Compound & Space group & System & Functional & Remark & Result \\
\hline
a-Ga-Zn-O (cation ratio Ga:Zn = 1:2) & - & Zn atom (bonded to 4 O; 3.40 Å from the defect) at interstitial H (charge -1; as a hydroxyl; nearest metals Zn at 2.2 Å, Zn at 2.4 Å, Zn at 2.4 Å, Zn at 2.4 Å and Zn at 2.7 Å) & r2SCAN & such values missed their lab check; a learned potential made the glass; metals trap two of the electrons, and in HSE06 such forms are almost never as stable as charge +1; includes a lasting rearrangement of the glass & zinc-67 quadrupolar coupling C_Q -13.2 MHz; EFG asymmetry parameter η 0.46 \\
bare β-Ga$_2$O$_3$ (010) surface & - & Cl atom (bonded to 2 Ga of the surface) of reacted SiH2Cl2 (split into SiH2 (on O) and 2 × Cl (on Ga)), surface concentration Γ = 0.73 nm⁻² & PBEsol ΔSCF on r2SCAN+rVV10 geometries & its lab check passed, but had no case like this; the surface is metastable, as it has a lower form; other products may be lower & BE(Cl 2p3/2) relative to E$_{vac}$ of the surface prior to adsorption (single-line experimental calibration) 205.53 eV \\
interstitial O near the interface of nitrided SiO2 on Si(110) & - & 9.4 Å into the Si from interface 2, bonded to 2 Si at charge 0, Fermi level at the VBM of Si, against O2 molecules & r2SCAN & one site in one model; not checked against measurements & formation energy of the 0 charge state -2.90 eV \\
N on Si's site with added H near the interface of pseudomorphic Si0.75Ge0.25 on Si(001) & - & at a depth of 0.3 Å in the Si$_{0.75}$Ge$_{0.25}$ from interface 1 & r2SCAN & one site in one model; not checked against measurements & dissociation energy for release of a free H atom, defect charge q = +1 in both initial and final states 2.32 eV; dissociation energy for release of a free H atom, defect charge q = -1 in both initial and final states 2.06 eV \\
reaction Hf(NH2)Cp2Cl* + H* → Hf(NH2)Cp2* + HCl* on Hf/N-terminated HfN(100) & - & - & RPBE//rev-vdW-DF2 & the path may rise further; the barrier may be far too high, as the path may not begin at the reactant's lowest pose; only an estimate, as no saddle converged; a reactant or product has no intact minimum & activation energy E$_a$ (reference: reactants adsorbed separately) 2.85 eV \\
isolated Re⁰–Os⁰ atom pair & - & most stable electronic state found, E = 0 for the dissociated atoms & scalar-relativistic ωB97M-V & not checked against measurements & interaction potential at an internuclear distance of 0.45 Å 7505.5 eV; interaction potential at an internuclear distance of 0.5 Å 5277.8 eV; interaction potential at an internuclear distance of 0.6 Å 2660.6 eV; interaction potential at an internuclear distance of 0.7 Å 1447.5 eV; interaction potential at an internuclear distance of 0.8 Å 822.2 eV; interaction potential at an internuclear distance of 0.9 Å 479.2 eV \\
hydroxylated α-Al$_2$O$_3$(0001) surface bearing 15.3 bridging OH per nm² & - & reaction O-H* + Al2Cl6 → O-Al2Cl5* + HCl (first ligand exchange), periodic cell with a 1.37 nm² cross section & rev-vdW-DF2//r2SCAN+rVV10 & r2SCAN+rVV10 missed its lab check on barriers; a barrierless path may exist; a higher saddle may lie on the way; other bonds change too & reverse activation energy relative to the adsorbed products 0.60 eV \\
a-HfO$_2$ functionalized with OH at 6.7 groups/nm² & - & Cl atom (bonded to W; accepting an H bond from O; one of 5 alike) of intact adsorbed WCl6, surface concentration Γ = 0.84 nm⁻² & HSE06 ΔSCF on r2SCAN+rVV10 geometries & not checked against measurements; one small patch, and a learned potential made the glass; at best metastable, as a reacted form is lower; a bond of the surface opens & Cl 2p3/2 BE shift (reference: Cl attached to W in WCl$_6$ vapor) -3.04 eV \\
initially clean Ir(111) after adsorption of 23.6 O atoms per nm² & - & removal of one surface atom as IrO3(g), lateral cell area of 0.76 nm² & rev-vdW-DF2//r2SCAN+rVV10 & not checked against measurements; a rebuilt layer, which a real surface needn't reach; an upper bound; r2SCAN+rVV10's magnetism here may be an artefact & lowest-energy removal cost among the sites examined, any ligands taken off the surface 4.11 eV \\
antipolar orthorhombic (Pbca) HfO2 with uncompensated vacancies on 3.12% of the O sites & - & clamped to the polar phase's (111) plane at +2% biaxial strain, in its own lowest orientation, Hf32O62 cell & r2SCAN+rVV10 & not checked against measurements & computed bandgap energy (counting any defect levels) 1.6 eV \\
GaAs:B (F-43m, N_B = 6.9×10²⁰ cm⁻³, 3.12% of Ga sites) & - & neutral dopants on a regular lattice, r2SCAN cell of the dopant-free crystal, SOC off & r2SCAN & not checked against measurements & host-core-aligned shift of the valence band maximum (VBM) with doping -0.002 eV; VBM spectral weight 98 %; B character of the VBM 0.4 %; ΔE$_C$ on doping (host-core aligned) -0.108 eV; band-unfolding weight of the CBM state 89 %; fraction of the conduction band edge state on boron 3.5 % \\
interstitial In in a-SiCN:H with 21 at.% H & - & defect charge +2, E$_F$ at mid-gap, mean over cells (lowest-energy site in each) & r2SCAN+rVV10 on r2SCAN geometries & not checked against measurements; the glass is a bond-switching model; the guest binds to a flaw of the glass in some cells; the glass settled further in some cells; charge or spin leaves the guest in some cells & heat of solution relative to bulk In 2.96 eV; insertion energy relative to an isolated In atom 0.32 eV \\
clean Si(001)-(2×1) apart from the reaction site & - & reaction Ge2H5* → GeH2* + GeH3* (decomposition of an adsorbed fragment; the group's GeH3 moves to a surface Si atom that is bonded to its site, and its Ge atom bonds to a surface Si atom that is bonded to its site) at neighbouring atoms of two dimers in one row (Si-Ge2H5 and Si-H), 2.36 nm² slab cell & HSE06-D3(BJ)//r2SCAN+rVV10 & r2SCAN+rVV10 missed its lab check on barriers; a state with two lone dangling bonds may have a lower, spin-polarized form; other bonds change too; the reference surface relaxed to a lower form & energy barrier 0.72 eV \\
amorphous phase of La$_2$Hf$_2$O$_7$ & - & reaction Hf-O + NH3 → Hf-NH2 + H-O of one molecule with one Hf-O bond, one reaction site chosen for a low transition state: 2.03 Å bond, attacked Hf 6-fold coordinated by O, leaving O linked to 1 Hf and 3 La, making angles of 87°, 95° and 96° with the bond & r2SCAN+rVV10 & this method missed its lab check on reaction energies; a learned potential made the glass; other bonds change too; the search is unsure in glasses with a metal; the attacked bond doesn't fully break & reaction Gibbs energy at 25 °C and 1 bar partial pressure of each gas 0.89 eV; reaction Gibbs energy at 400 °C and 1 bar partial pressure of each gas 1.54 eV; reaction Gibbs energy at 900 °C and 1 bar partial pressure of each gas 2.35 eV \\
clean Rh(111) & - & ordered monolayer of the alcohol C4H10O (R-OH → RO* + ½ H2, R = butyl), Γ = 5.36 molecules nm⁻², 1/cell & rev-vdW-DF2 & not checked against measurements & average reaction energy per adsorbate (uncoated surface and gas as reference, negative = favourable) -0.48 eV; energy change per unit area on reaction of the gas with the uncoated surface (negative if energy is released) -2.6 eV/nm²; bare-substrate work function 5.46 eV \\
the aqueous cleavage of the Si-Si bond of SiH(SiH3)2-SiH3 (a cluster model of silicon) by HF2⁻ & - & 6 further explicit waters, etchant at 1 mol/L, associative path & r2SCAN-D4/SMD//B3LYP-D4 & this method missed its lab check; no saddle was found, so a constrained structure stands in for it & free energy of the second transition state (Si–Si bond breaking) with respect to the isolated reactants at 25 °C 136.6 kJ/mol \\
zinc-blende gallium phosphide & F$\bar{4}$3m & antisite P on the Ga sublattice (PGa), charge +1, spin 1/2, about C3v symmetry, nucleus: Ga with 4 P at 2.35 to 2.43 Å, 4.57 Å from the atom with the most spin, mean of 6 alike & DD-PBE0 on HSE06 geometries & - & Voronoi spin population of the atom 0.001 electrons \\
molybdenum (Mo) & Im$\bar{3}$m & (100) cleavage through a layer of substitutional Ga on Mo sites, gallium sheet concentration 2.52/nm², equivalent to 1 in every 4 primitive planar cells, neutral supercell, split at an interlayer distance of 1.58 Å & r2SCAN & not checked against measurements; r2SCAN probably overstates the clean faces' magnetism & relaxed work of separation W$_{sep}$ (both surfaces combined) 6.07 J/m² \\
cubic diamond (carbon) & - & Pd on a lattice site (PdC), charge -1, spin 3/2, about Td symmetry, nucleus: C with 4 C at 1.52 to 1.54 Å, 5.06 Å from the atom with the most spin, mean of 12 alike & r2SCAN on HSE06 geometries & - & Voronoi spin population of the atom 0.007 electrons \\
non-crystalline SiC hydrogenated to 42 at.% H (cell formula Si$_{40}$C$_{44}$H$_{60}$) & - & reaction Si-C + H2S → Si-SH + H-C of one molecule with one Si-C bond, at a 1.86 Å scissile bond chosen as representative, where the attacked silicon has 1 H and 3 C ligands and the leaving carbon binds 4 Si, its other bonds at 95°, 104° and 109° to this one & r2SCAN on r2SCAN+rVV10 geometries & the same calculation in r2SCAN+rVV10 missed its lab check on reaction energies; the glass is a bond-switching model & E(product) − E(empty glass) − E(free molecule) 1.81 eV \\
sinoite (disilicon dinitride oxide) & - & Sb-for-Si substitution (SbSi), total magnetization (μB): 1 for q = -2, 0 for q = -3, metastable minimum for q = -2 & DD-r2SCAN + one-dimensional multiphonon theory with HSE06 coupling & one charge is never the lowest (negative U); the same atoms are lower as another defect; the repulsion is overstated; such values missed their lab check badly, and real capture can be far faster & direct nonradiative multiphonon electron capture cross section at T = 300 K, initial charge state -2 2.9e-21 cm² \\
bare W(110) & - & C atom (bonded to 3 H and N, and to W of the surface) of intact adsorbed Ta(NMe2)5, coverage 0.88 per nm² & r2SCAN+rVV10 & partly dissociated, with a bond stretched by over 18%; at best metastable, as a reacted form is lower & minimum C–H bond length 1.10 Å; d$_{max}$(C–H) 1.12 Å; bonded C–N distance 1.46 Å; carbon–tungsten bond distance to the surface 2.63 Å; height z (z = 0 at the top heavy atom of the adsorbate-free surface) 2.5 Å \\
Si–N bond-breaking reaction between HF and SiF$_2$-NH in the Si3N4 model ring SiF$_2$NH(SiH$_2$NH)$_3$ under aqueous conditions & - & microsolvated by 3 extra waters, 1 mol/L etchant, associative route, not the most favorable path found & r2SCAN-D4/SMD//B3LYP-D4 & this method missed its lab check; ωB97M-V's Si-N barriers are far below those from measured etch rates & activation free energy at 25 °C (largest rise from the reactants or any earlier minimum) 30.8 kJ/mol \\
clean TiN(100) slab & - & N atom (bonded to 2 C and Sn; N-C 1.44 Å, N-Sn 2.02 Å) of intact adsorbed Sn(NMe2)4, surface concentration Γ = 0.86 nm⁻² & PBEsol ΔSCF on r2SCAN+rVV10 geometries & not checked against measurements; at best metastable, as a reacted form is lower; the hole is probably overscreened in this small cell; a charge-transfer final state, so the main line may lie higher & vacuum-referenced N 1s binding-energy shift (using the adsorbate-free surface work function) relative to N bonded to 2 C and Sn in gaseous Sn(NMe2)4 -1.15 eV \\